With PBEsol, we obtain for the step along [3-31] on the (110) surface of MoSi2 (C11b structure, unreconstructed, one layer high, from the vicinal (3 2 -3) surface with terraces 5.6 Å wide, for the Mo atom with 6 neighbours within 3.13 Å) an outward displacement from the bulk site (normal to the vicinal surface) of -0.13 Å, a mean change in its bond lengths from the bulk of -3.4 % and a centre of its occupied d states (relative to the Fermi level) of -2.20 eV.
Calculations on the ledge along [1-12] on the (110)-oriented surface of copper (Cu) (Fm-3m) (unreconstructed monatomic step, vicinal (11 9 -1) surface, terrace width 10.3 Å, Cu atom with coordination number 10 (cutoff 3.03 Å)) with PBEsol yield an outward displacement from the bulk site (normal to the vicinal surface) of 0.01 Å, a mean change in its bond lengths from the bulk of -0.5 % and a centre of its occupied d states (relative to the Fermi level) of -2.70 eV.
With r2SCAN, we obtain for a (211)-oriented surface of aluminium (Al) (Fm-3m) (outermost Al atom of a relaxed 1×1 slab, thickness 15.5 Å, interlayer spacing 0.81 Å at the cleavage plane) an outward displacement from the bulk site of -0.09 Å, a lateral displacement from the bulk site of 0.04 Å, a Bader charge of -0.02 e and a shortest Al-Al distance of 2.769 Å.
With PBEsol, we obtain for the ledge along [1-10] on the (110)-oriented surface of molybdenum (Mo) (Im-3m) (unreconstructed monatomic step, vicinal (7 7 -2) surface, terrace width 10.9 Å, Mo atom with coordination number 11 (cutoff 3.25 Å)) an outward displacement from the bulk site (normal to the vicinal surface) of 0.00 Å, a mean change in its bond lengths from the bulk of -0.7 % and a centre of its occupied d states (relative to the Fermi level) of -2.50 eV.
With PBEsol, we obtain for the A step (close-packed, with a square microfacet) on the (111) surface of NiSi2 (fluorite structure, unreconstructed, terrace ending in a whole Si-Ni-Si layer, one layer high, from the vicinal (112) surface with terraces 8.8 Å wide, lowest-energy edge termination in PBEsol at midway chemical potentials, whose least coordinated atom is Si with 5 neighbours, stoichiometric, for the Ni atom with 7 neighbours within 2.80 Å) an outward displacement from the bulk site (normal to the vicinal surface) of -0.03 Å, a mean change in its bond lengths from the bulk of -0.3 % and a centre of its occupied d states (relative to the Fermi level) of -3.07 eV.
Calculations on a (001)-oriented surface of titanium trialuminide (TiAl3) (I4/mmm) (D022 structure, 17.1 Å slab, relaxed in the 1×1 cell, cut between atomic planes 2.14 Å apart, with Al outermost on one side and Ti and Al on the other, on the side cut with Al outermost, for the Ti atom 1.99 Å below the outermost atom) with r2SCAN (remark: r2SCAN probably overstates the clean faces' magnetism) yield an outward displacement from the bulk site of 0.01 Å, a lateral displacement from the bulk site of 0.00 Å, a Bader charge of 0.82 e and a shortest Ti-Al distance of 2.704 Å.
Calculations on the step along [1-10] on the (110) surface of WSi2 (C11b structure, unreconstructed, one layer high, from the vicinal (2 2 -1) surface with terraces 15.6 Å wide, lowest-energy edge termination in PBEsol at midway chemical potentials, whose least coordinated atom is Si with 5 neighbours, with 1 more Si atom per period than the crystal and its terraces would have, for the Si atom with 5 neighbours within 3.13 Å) with PBEsol yield an outward displacement from the bulk site (normal to the vicinal surface) of -0.19 Å and a mean change in its bond lengths from the bulk of -1.6 %.
With PBEsol, we obtain for a kink in the A step (close-packed, with a square microfacet) on the (111) surface of Rh (Fm-3m) (unreconstructed, from the vicinal (9 7 13) surface with kinks 6.7 Å apart and terraces 8.9 Å wide, for the Rh atom with 7 neighbours within 3.20 Å) an outward displacement from the bulk site (normal to the vicinal surface) of -0.13 Å, a mean change in its bond lengths from the bulk of -2.2 % and a centre of its occupied d states (relative to the Fermi level) of -2.36 eV.
Calculations on the ledge along [1-10] on the (110)-oriented surface of nickel monoaluminide (NiAl) (Pm-3m) (1 ML step without reconstruction, from vicinal (2 2 -1) (w_terrace = 5.7 Å), 2nd most stable step-edge termination at mid-range μ in PBEsol, CN_min = 7 (Ni), ΔN_Al = −0.5 per period referenced to bulk and terraces, at the 9-coordinate Al site, neighbour cutoff 2.98 Å) with PBEsol yield an outward displacement from the bulk site (normal to the vicinal surface) of 0.04 Å and a mean change in its bond lengths from the bulk of -0.1 %.
With PBEsol, we obtain for the step running along [1-210] that results from misorientation towards (10-10) on the (10-11) surface of elemental ruthenium (Ru) (P63/mmc) (vicinal surface: (20-21), unreconstructed, step height: one layer, terrace width: 8.5 Å, terrace termination: short d12, edge termination: 2nd lowest PBEsol energy, min. CN: 6 (Ru), reported site: Ru with CN 8, r_cut = 3.15 Å) an outward displacement from the bulk site (normal to the vicinal surface) of -0.10 Å, a mean change in its bond lengths from the bulk of -1.6 % and a centre of its occupied d states (relative to the Fermi level) of -2.65 eV.
With PBEsol, we obtain for the step along [1-10] on the (110) surface of W (Im-3m) (unreconstructed, one layer high, from the vicinal (9 9 -2) surface with terraces 14.2 Å wide, for the W atom with 9 neighbours within 3.28 Å) an outward displacement from the bulk site (normal to the vicinal surface) of -0.13 Å, a mean change in its bond lengths from the bulk of -2.1 % and a centre of its occupied d states (relative to the Fermi level) of -2.45 eV.
Calculations on a (110)-oriented surface of barium difluoride (BaF2) (Fm-3m) (fluorite, relaxed 1×1 slab, thickness 15.3 Å, interlayer spacing at the cut 2.19 Å, mixed Ba–F termination on both faces, F at a depth of 2.13 Å from the outermost atom) with r2SCAN yield an outward displacement from the bulk site of -0.01 Å, a lateral displacement from the bulk site of 0.01 Å, a Bader charge of -0.85 e and a shortest F-Ba distance of 2.571 Å.
Calculations on the non-close-packed step running along [11-2] on the (111) surface of cobalt disilicide (CoSi2) (fluorite structure, unreconstructed, terrace ending in a whole Si-Co-Si layer, one layer high, from the vicinal (132) surface with terraces 7.5 Å wide, second lowest-energy edge termination in PBEsol at midway chemical potentials, whose least coordinated atom is Si with 5 neighbours, stoichiometric, for the Co atom with 5 neighbours within 2.76 Å) with PBEsol yield an outward displacement from the bulk site (normal to the vicinal surface) of -0.05 Å, a mean change in its bond lengths from the bulk of -1.6 % and a centre of its occupied d states (relative to the Fermi level) of -1.81 eV.
With r2SCAN, we obtain for a (110)-oriented surface of platinum dialuminide (PtAl2) (Fm-3m) (fluorite structure, 16.7 Å thick slab, relaxed (1×1) surface cell, cleaved between atomic planes 2.09 Å apart, Pt/Al-terminated on both sides, Pt atom 1.97 Å below the topmost atom) an outward displacement from the bulk site of 0.05 Å, a lateral displacement from the bulk site of 0.00 Å, a Bader charge of -3.92 e and a shortest Pt-Al distance of 2.5 Å.
With PBEsol, we obtain for the A step (close-packed, with a square microfacet) on the N-ended (111) surface of TiN (Fm-3m) (unreconstructed, one layer high, from the vicinal (112) surface with terraces 6.9 Å wide, second lowest-energy edge termination in PBEsol at midway chemical potentials, whose least coordinated atom is Ti with 3 neighbours, with 1.3 fewer N atoms per period than the crystal and its terraces would have, for the Ti atom with 3 neighbours within 2.53 Å) an outward displacement from the bulk site (normal to the vicinal surface) of -0.23 Å, a mean change in its bond lengths from the bulk of -7.1 % and a centre of its occupied d states (relative to the Fermi level) of -2.96 eV.
With PBEsol, we obtain for the ledge along [001] on the (110)-oriented surface of ruthenium monoaluminide (RuAl) (Pm-3m) (1 ML step without reconstruction, from vicinal (210) (w_terrace = 6.3 Å), 2nd most stable step-edge termination at mid-range μ in PBEsol, CN_min = 8 (Ru), ΔN_Al = −0.5 per period referenced to bulk and terraces, at the 10-coordinate Al site, neighbour cutoff 3.09 Å) an outward displacement from the bulk site (normal to the vicinal surface) of -0.05 Å and a mean change in its bond lengths from the bulk of 0.4 %.
Calculations on a (100)-oriented surface of tantalum trialuminide (TaAl3) (I4/mmm) (D022 structure, 15.3 Å slab, relaxed in the 1×1 cell, cut between atomic planes 1.92 Å apart, with Ta and Al outermost on both sides, for the Ta atom 0.11 Å below the outermost atom) with r2SCAN yield an outward displacement from the bulk site of -0.10 Å, a lateral displacement from the bulk site of 0.00 Å, a Bader charge of -1.40 e and a shortest Ta-Al distance of 2.654 Å.
With PBEsol, we obtain for the ledge along [011] on the (100)-oriented surface of iridium (Ir) (Fm-3m) (unreconstructed monatomic step, vicinal (3 -1 1) surface, terrace width 4.1 Å, Ir atom with coordination number 7 (cutoff 3.25 Å)) an outward displacement from the bulk site (normal to the vicinal surface) of -0.18 Å, a mean change in its bond lengths from the bulk of -2.7 % and a centre of its occupied d states (relative to the Fermi level) of -2.94 eV.
Calculations on a (100)-oriented surface of titanium(IV) carbide (TiC) (Fm-3m) (slab thickness 17.3 Å, 1×1 surface unit cell, geometry optimized, interplanar distance at the cut 2.16 Å, mixed Ti/C termination on both faces, Ti at depth 0.10 Å from the uppermost atom) with r2SCAN yield an outward displacement from the bulk site of -0.08 Å, a lateral displacement from the bulk site of 0.00 Å, a Bader charge of 1.76 e and a shortest Ti-C distance of 2.075 Å.
With r2SCAN, we obtain for a (111)-oriented surface of titanium monoaluminide (TiAl) (P4/mmm) (L10 structure, 16.2 Å slab, relaxed in the 1×1 cell, cut between atomic planes 2.31 Å apart, with Ti and Al outermost on both sides, for the Ti atom 0.16 Å below the outermost atom) (remark: r2SCAN probably overstates the clean faces' magnetism) an outward displacement from the bulk site of -0.08 Å, a lateral displacement from the bulk site of 0.07 Å, a Bader charge of 0.71 e, a shortest Ti-Ti distance of 2.697 Å and an atomic magnetic moment of 0.94 μB.
Calculations on a (100)-oriented surface of nickel monosilicide (NiSi) (Pnma) (MnP-type structure, axes b < a < c, 15.3 Å slab, relaxed in the 1×1 cell, cut between atomic planes 0.87 Å apart, with Ni outermost on one side and Si on the other, on the side cut with Si outermost, for the outermost Si atom) with r2SCAN (remark: r2SCAN probably overstates the clean faces' magnetism) yield an outward displacement from the bulk site of 0.15 Å, a lateral displacement from the bulk site of 1.87 Å, a Bader charge of 0.38 e and a shortest Si-Ni distance of 2.258 Å.
Calculations on the B step (close-packed, with a triangular microfacet) on the (111) surface of Al3Sc (L12 structure, unreconstructed, one layer high, from the vicinal (332) surface with terraces 13.3 Å wide, lowest-energy edge termination in PBEsol at midway chemical potentials, whose least coordinated atom is Al with 7 neighbours, with 0.33 fewer Sc atoms per period than the crystal and its terraces would have, mean over the Al atoms with 7 neighbours within 3.46 Å) with PBEsol yield an outward displacement from the bulk site (normal to the vicinal surface) of -0.09 Å and a mean change in its bond lengths from the bulk of -2.0 %.
Calculations on the (311) surface of MgAl2O4 (Fd-3m) (spinel structure, 14.6 Å slab, relaxed in the 1×1 cell, a cut that shares one atomic plane's atoms between the two sides, with O outermost on both sides, on one of the slab's two faces, for the Al atom 0.94 Å below the outermost atom) with r2SCAN (remark: may depend on the slab's thickness) yield an outward displacement from the bulk site of -0.09 Å, a lateral displacement from the bulk site of 0.14 Å, a Bader charge of 2.49 e and a shortest Al-O distance of 1.842 Å.
Calculations on a (10-10)-oriented surface of tantalum(III) nitride (TaN) (P-6m2) (WC-type structure, 17.8 Å slab, relaxed in the 1×1 cell, cut between atomic planes 1.70 Å apart, with N outermost on one side and Ta on the other, on the side cut with Ta outermost, for the Ta atom 0.46 Å below the outermost atom) with r2SCAN yield an outward displacement from the bulk site of -0.18 Å, a lateral displacement from the bulk site of 1.44 Å, a Bader charge of 1.59 e and a shortest Ta-N distance of 2.109 Å.
With PBEsol, we obtain for the B step edge (close-packed, triangular microfacet) on the (111) face of platinum (Pt) (Fm-3m) (unreconstructed monatomic step, vicinal (775) surface, terrace width 15.2 Å, Pt atom with coordination number 7 (cutoff 3.32 Å)) an outward displacement from the bulk site (normal to the vicinal surface) of -0.17 Å, a mean change in its bond lengths from the bulk of -2.4 % and a centre of its occupied d states (relative to the Fermi level) of -2.65 eV.
With r2SCAN, we obtain for the (100) surface of BaTiO3 (P4mm) (tetragonal perovskite structure, 15.9 Å slab, relaxed in the 1×1 cell, cut between atomic planes 1.99 Å apart, with Ti and O outermost on one side and Ba and O on the other, on the side cut with Ti and O outermost, for the outermost O atom) (remark: in r2SCAN the structure is unstable, or nearly so, even before it's strained; may depend on the slab's thickness) an outward displacement from the bulk site of 0.04 Å, a lateral displacement from the bulk site of 0.11 Å, a Bader charge of -1.24 e and a shortest O-Ti distance of 1.855 Å.
Calculations on the ledge along [1-10] on the (110)-oriented surface of elemental tantalum (Ta) (Im-3m) (unreconstructed monatomic step, vicinal (9 9 -2) surface, terrace width 14.8 Å, Ta atom with coordination number 7 (cutoff 3.41 Å)) with PBEsol yield an outward displacement from the bulk site (normal to the vicinal surface) of -0.30 Å, a mean change in its bond lengths from the bulk of -4.6 % and a centre of its occupied d states (relative to the Fermi level) of -1.44 eV.